Simulation summary

GGA-PBE gives Li4Ag8Zn3Ga in Pm-3m (remark: doubtful: it includes the strain energy of another functional's geometry) an excess enthalpy over a mechanical mixture of Fm3̄m LiAg₂Ga and Fm3̄m LiAg₂Zn of -0.646 meV per atom.